Calculated properties

1. CdGa<sub>4</sub>Sb<sub>4</sub>Se (R3m, #160), +0.8% isotropic strain within the (0001) plane: PET-MAD-S 1.6 (machine-learned potential) mean atomic volume 29 Å3/atom
2. CrPt<sub>4</sub>Zn (P4/mmm, #123): PBEsol+SOC (remark: not the ground state) density of electronic states g(E) within roughly 0.2 eV on either side of the Fermi level 0.711 states/eV per atom, largest on-site spin moment 0.345 μB, highest atom-resolved orbital moment m<sub>L</sub> in absolute value 0.011 μB